Relaxed structures from a DFT study of these cases:
- solid Zr(iPr-amd)2Cl2; molecular crystal
- gaseous Zr(iPr-amd)2Cl2

They can include metastable forms, forms that only their symmetry keeps from distorting, and reference structures, such as a clean host or a free molecule. Many lattices were held, and may come from another functional.

The crystal (ZrC16H34N4Cl2), relaxed in rev-vdW-DF2 with the lattice free:
{"group": "P2_1/c", "cell": {"a": 9.695, "b": 30.635, "c": 15.865, "beta": 116.42}, "sites": [["C", "4e", 0.0071, 0.665, 0.1053], ["C", "4e", 0.063, 0.5669, 0.888], ["C", "4e", 0.0653, 0.5471, 0.4557], ["C", "4e", 0.0679, 0.676, 0.5479], ["C", "4e", 0.0894, 0.1502, 0.7733], ["C", "4e", 0.1204, 0.7286, 0.2153], ["C", "4e", 0.1488, 0.6824, 0.1903], ["C", "4e", 0.1491, 0.0695, 0.5658], ["C", "4e", 0.1754, 0.5896, 0.9755], ["C", "4e", 0.1979, 0.0281, 0.5322], ["C", "4e", 0.2107, 0.5198, 0.4811], ["C", "4e", 0.2142, 0.1289, 0.8616], ["C", "4e", 0.2153, 0.1439, 0.234], ["C", "4e", 0.2173, 0.5555, 0.7148], ["C", "4e", 0.2225, 0.6786, 0.4561], ["C", "4e", 0.2229, 0.057, 0.9349], ["C", "4e", 0.2305, 0.6762, 0.5544], ["C", "4e", 0.2379, 0.2366, 0.6277], ["C", "4e", 0.2442, 0.557, 0.8174], ["C", "4e", 0.2842, 0.1012, 0.6122], ["C", "4e", 0.3008, 0.0735, 0.0346], ["C", "4e", 0.3428, 0.549, 0.4871], ["C", "4e", 0.3571, 0.5212, 0.8751], ["C", "4e", 0.3667, 0.1138, 0.3981], ["C", "4e", 0.367, 0.6088, 0.2472], ["C", "4e", 0.3708, 0.1254, 0.3053], ["C", "4e", 0.375, 0.1404, 0.8726], ["C", "4e", 0.3848, 0.6485, 0.1977], ["C", "4e", 0.3855, 0.6701, 0.764], ["C", "4e", 0.4044, 0.7076, 0.709], ["C", "4e", 0.4062, 0.2452, 0.6498], ["C", "4e", 0.4245, 0.2097, 0.1141], ["Cl", "4e", 0.0287, 0.5501, 0.219], ["Cl", "4e", 0.2371, 0.7057, 0.9493], ["Cl", "4e", 0.3523, 0.2342, 0.4038], ["Cl", "4e", 0.3961, 0.0086, 0.7839], ["H", "4e", 0.0013, 0.6482, 0.5047], ["H", "4e", 0.0068, 0.7063, 0.5143], ["H", "4e", 0.0076, 0.1825, 0.459], ["H", "4e", 0.0195, 0.7289, 0.23], ["H", "4e", 0.0197, 0.63, 0.0954], ["H", "4e", 0.0268, 0.6414, 0.7362], ["H", "4e", 0.0319, 0.0263, 0.052], ["H", "4e", 0.0334, 0.5644, 0.3887], ["H", "4e", 0.06, 0.0857, 0.5033], ["H", "4e", 0.0704, 0.6734, 0.6178], ["H", "4e", 0.0853, 0.5714, 0.5112], ["H", "4e", 0.0967, 0.749, 0.6561], ["H", "4e", 0.0974, 0.0075, 0.4908], ["H", "4e", 0.0977, 0.1696, 0.3853], ["H", "4e", 0.0997, 0.1396, 0.71], ["H", "4e", 0.1013, 0.186, 0.7785], ["H", "4e", 0.122, 0.1211, 0.2255], ["H", "4e", 0.132, 0.6221, 0.9817], ["H", "4e", 0.1367, 0.5813, 0.6731], ["H", "4e", 0.1586, 0.7077, 0.4181], ["H", "4e", 0.1635, 0.6494, 0.4153], ["H", "4e", 0.1646, 0.238, 0.5512], ["H", "4e", 0.1666, 0.5238, 0.6832], ["H", "4e", 0.1711, 0.6612, 0.2515], ["H", "4e", 0.1925, 0.5705, 0.0384], ["H", "4e", 0.1925, 0.1755, 0.2584], ["H", "4e", 0.1968, 0.2389, 0.1622], ["H", "4e", 0.2018, 0.1423, 0.9228], ["H", "4e", 0.213, 0.1488, 0.1646], ["H", "4e", 0.2193, 0.0741, 0.0658], ["H", "4e", 0.22, 0.7411, 0.2779], ["H", "4e", 0.2243, 0.2042, 0.6533], ["H", "4e", 0.2446, 0.5051, 0.5513], ["H", "4e", 0.2466, 0.1318, 0.6317], ["H", "4e", 0.2472, 0.5973, 0.2154], ["H", "4e", 0.2522, 0.0367, 0.4865], ["H", "4e", 0.2674, 0.0926, 0.3848], ["H", "4e", 0.2803, 0.0092, 0.5926], ["H", "4e", 0.287, 0.6449, 0.5859], ["H", "4e", 0.2873, 0.5941, 0.9752], ["H", "4e", 0.2943, 0.5893, 0.8468], ["H", "4e", 0.3074, 0.0111, 0.3479], ["H", "4e", 0.3129, 0.5644, 0.4183], ["H", "4e", 0.3164, 0.6808, 0.7999], ["H", "4e", 0.3268, 0.5592, 0.7101], ["H", "4e", 0.3272, 0.6422, 0.7188], ["H", "4e", 0.3335, 0.109, 0.5634], ["H", "4e", 0.3389, 0.6801, 0.4602], ["H", "4e", 0.3465, 0.1066, 0.0382], ["H", "4e", 0.351, 0.2076, 0.0377], ["H", "4e", 0.3568, 0.1437, 0.4338], ["H", "4e", 0.3647, 0.5748, 0.5399], ["H", "4e", 0.3748, 0.0864, 0.6763], ["H", "4e", 0.3817, 0.5229, 0.9498], ["H", "4e", 0.3886, 0.176, 0.871], ["H", "4e", 0.3908, 0.0948, 0.2754], ["H", "4e", 0.3908, 0.184, 0.1495], ["H", "4e", 0.3932, 0.1255, 0.815], ["H", "4e", 0.3964, 0.0517, 0.0784], ["H", "4e", 0.397, 0.6173, 0.321], ["H", "4e", 0.4406, 0.5816, 0.2476], ["H", "4e", 0.4421, 0.2208, 0.6122], ["H", "4e", 0.45, 0.5303, 0.5086], ["H", "4e", 0.4554, 0.7042, 0.3728], ["H", "4e", 0.4649, 0.1279, 0.9397], ["H", "4e", 0.4663, 0.5244, 0.8701], ["H", "4e", 0.4725, 0.0965, 0.4457], ["H", "4e", 0.4973, 0.6591, 0.8188], ["N", "4e", 0.0845, 0.0588, 0.6309], ["N", "4e", 0.0957, 0.5525, 0.8194], ["N", "4e", 0.179, 0.0151, 0.9118], ["N", "4e", 0.1919, 0.0815, 0.8589], ["N", "4e", 0.2838, 0.6815, 0.1714], ["N", "4e", 0.3257, 0.7118, 0.6141], ["N", "4e", 0.4965, 0.1561, 0.3228], ["N", "4e", 0.497, 0.7413, 0.7487], ["Zr", "4e", 0.134, 0.0235, 0.7634], ["Zr", "4e", 0.4131, 0.7213, 0.1136]]}

A free molecule (16 C, 2 Cl, 34 H, 4 N and 1 Zr atoms), relaxed in rev-vdW-DF2:
57
pbc="F F F"
H 1.219 -4.145 1.289
H 1.065 -4.372 3.055
H 1.916 -2.943 2.403
H -1.437 -1.584 3.577
H 0.328 -1.369 3.74
H -0.46 -2.828 4.401
H -0.066 -2.81 -3.047
H 0.656 -1.211 -3.324
H -0.737 -1.741 -4.313
H -2.316 0.728 -1.929
H -0.691 0.927 -2.631
H -2.04 0.35 -3.654
H -0.184 2.876 2.979
H -0.516 1.174 3.362
H -1.782 2.41 3.633
H -2.985 0.679 0.497
H -3.417 1.099 2.18
H -2.191 -0.162 1.853
H 3.447 2.906 -0.029
H 3.938 1.389 -0.822
H 4.271 2.955 -1.614
H 1.349 1.607 -3.601
H 2.649 0.579 -2.936
H 3.048 2.141 -3.702
H -2.596 -3.37 0.413
H -1.135 -4.26 -0.058
H -2.094 -3.419 -1.299
H -0.184 4.108 -1.164
H 1.1 4.269 0.049
H -0.595 4.133 0.572
H -1.082 -3.547 2.11
H -2.196 -1.717 -2.286
H -1.928 2.812 1.172
H 1.833 3.348 -1.907
Cl 2.229 0.101 2.314
Cl 2.716 -1.413 -0.978
N -0.265 -1.877 1.129
N -0.674 -1.174 -0.942
N -0.405 1.461 0.65
N 1.206 1.627 -0.875
C 1.065 -3.624 2.247
C -0.469 -2.107 3.569
C -0.295 -1.764 -3.305
C -1.598 0.304 -2.647
C -0.963 2.098 2.965
C -2.589 0.808 1.516
C 3.542 2.401 -1.003
C 2.313 1.617 -3.071
C -1.73 -3.358 -0.268
C 0.137 3.781 -0.162
C -0.249 -2.833 2.24
C -1.251 -1.141 -2.281
C -1.485 1.868 1.542
C 2.187 2.318 -1.716
C -0.897 -2.125 -0.037
C 0.297 2.284 -0.125
Zr 0.991 -0.263 0.268
